Crystal	Symmetry	expt.	Method	Result
Zr2AlC MAX phase	P63/mmc	density = 5.3 g/cm³ (theoretical density from lattice parameters)	r2SCAN meta-GGA	density 5.29 g/cm³; energy above competing phases 49 meV/atom; cohesive energy 6.38 eV/atom; states at Fermi level 0.29 per eV per atom
TbRhO3	Pnma	-	r2SCAN+rVV10	density 9.07 g/cm³; energy above competing phases -68 meV/atom